[LAK on r2SCAN geometries] amorphous InGaZnO4 of low density (5.53 g/cm³), Zn atom (bonded to 4 O; 3.13 Å from the defect) at an O vacancy (charge +2; the missing O was bonded to 2 In and 2 Zn; nearest metals In at 2.0 Å, Zn at 2.5 Å, In at 2.6 Å, Zn at 3.1 Å and Zn at 3.3 Å) (remark: such values missed their lab check; a learned potential made the glass; includes a lasting rearrangement of the glass; the sign means little, as η is near 1): ⁶⁷Zn NQCC (C_Q) = -18.4 MHz